Calculated properties

With r²SCAN shifted to the HSE06 gap, we obtain for Cs2GeMgO4 (space group Pc) a refractive index at long wavelengths of 1.72, an electronic permittivity of 2.95, a refractive index at 589 nm of 1.74, a birefringence at long wavelengths of 0.003, a birefringence at 589 nm of 0.003 and a Abbe number of 48. With r2SCAN meta-GGA, we obtain for Ga8Pd4Y (space group I4/mmm) a unscreened plasma energy of free electrons of 4.69 eV, a least unscreened plasma energy over polarisations of 4.16 eV, a lowest plasmon of 14.73 eV, a plasmonic quality −ε1/ε2 at 633 nm of 0.18, a sunlight absorbed by an opaque piece of 37 % and a daylight through a 10 nm film of 19 %. Calculations on Cs3F9Hg2Na (space group P-3m1) with r2SCAN meta-GGA yield a mean spins with what they induce (Hg) of 0.34 μB. With r²SCAN+rVV10, we obtain for Cl6PbSnTl2 (space group P21/c) an electrons per atom (filled shells, Tl 6s) of 2.0, a band centre from the valence band top (filled shells, Tl 6s) of -4.19 eV, an electrons per atom (filled shells, Tl 6p) of 0.7, an electrons per atom (filled shells, Pb 6s) of 2.0, a band centre from the valence band top (filled shells, Pb 6s) of -7.13 eV and an electrons per atom (filled shells, Pb 6p) of 1.3. Calculations on BiSnIrO6 (space group P-31c) with r2SCAN meta-GGA yield a mean spins with what they induce (Ir) of 1.97 μB. Calculations on Ag5Mg2Zn5 (space group C2/m) with r2SCAN meta-GGA yield a reflectance (450 nm) of 70 %, a reflectance (550 nm) of 71 %, a reflectance (633 nm) of 73 % and a reflectance (650 nm) of 74 %. With r2SCAN meta-GGA, we obtain for AsBeK (space group Pnma) a calculated least direct gap of 2.08 eV. Calculations on BaF6Ni (space group R-3m) with r²SCAN+U yield an electrons per atom (filled shells, Ba 5p) of 6.0, a band centre from the valence band top (filled shells, Ba 5p) of -8.49 eV, an electrons per atom (filled shells, Ni 3d) of 7.7, a band centre from the valence band top (filled shells, Ni 3d) of -3.69 eV, an electrons per atom (filled shells, F 2p) of 5.6 and a band centre from the valence band top (filled shells, F 2p) of -1.77 eV.